formula, system, functional, remark, result
non-polar orthorhombic (Pbcn) HfO2, "clamped to the polar phase's (001) plane at -1% biaxial strain, in its own lowest orientation", r²SCAN+rVV10, -, volume per cation site 36.47 Å³; mean in-plane stress (positive if tensile) 1.2 GPa
the reaction NbCl2* → NbCl* + Cl* on Si-terminated NbSi2(10-12), -, RPBE//rev-vdW-DF2, the surface itself rearranges; the saddle has no imaginary mode on a rigid slab; the top lies below the separated reactants or products, activation barrier from the adsorbed reactant -0.32 eV
La_Hf in the TiN(001)–m-HfO2(010)–TiN(001) capacitor stack, "in monoclinic HfO2, 8.3 Å from the outermost electrode layer at interface 1, site with 7 O nearest neighbours, areal density 9.4×10¹³ cm⁻²", DFT-HSE06, one site in one model; a hybrid's energy for a metal is a doubtful reference; not checked against measurements, formation energy at the electrode's Fermi level (against double hcp La and hcp Hf) 0.43 eV
β-Si3N4(0001) with 6.0 NH2 and 6.0 NH per nm², "F atom (bonded to Si; F-Si 1.65 Å; one of 2 alike) of intact adsorbed SiF4, coverage 0.67 per nm²", PBEsol ΔSCF on r²SCAN+rVV10 geometries, "its lab check passed, but had no case like this", "core-level F 1s binding energy (from the vacuum level of the adsorbate-free surface, calibrated to one measured line) 689.48 eV"
gas-phase reaction Ta(tBu)F4 → TaHF4 + Me2C=CH2, -, PBE0-D3(BJ), not checked against measurements, activation enthalpy at 298 K (one step) 133.5 kJ/mol; activation entropy at 298 K and 1 bar (one step) -16 J/(mol K)
the aqueous cleavage of the Si-Br bond of SiH2(SiH3)-Br (a cluster model of silicon after a halogen's etch) by acid hydrolysis with H3O⁺, "3 further explicit waters, etchant at 1 mol/L, associative path", DLPNO-CCSD(T)/CBS//B3LYP-D4 plus ωB97M-V/SMD solvation, "this method missed its lab check; the change with temperature is unreliable; rough, as its top isn't a saddle; probably too high, as the hydronium must stay beside the bond", "log10 of the Eyring rate per bond in s⁻¹ (80 °C, 1 mol/L of etchant) 1.3; log10 of the Eyring rate per bond in s⁻¹ (160 °C, 1 mol/L of etchant) 1.6"
gas-phase reaction SiCl(CH3)3 → Si(CH2)(CH3)2 + HCl, -, PBE0-D3(BJ), the same calculation in ωB97M-V missed its lab check on main-group barriers; the saddle lies below the separated products, activation enthalpy at 298 K (one step) 296.7 kJ/mol; activation entropy at 298 K and 1 bar (one step) 19 J/(mol K)
"overlayer of Br atoms on TiSi(210) (Si termination, b < c < a)", cell cross-section 0.97 nm^2, optB88-vdW//rev-vdW-DF2, not checked against measurements; at best metastable in rev-vdW-DF2; lies above a mixture of thinner and denser layers in rev-vdW-DF2, "mean formation energy per adsorbate (11.3 per nm², against Br2(g)) -1.07 eV"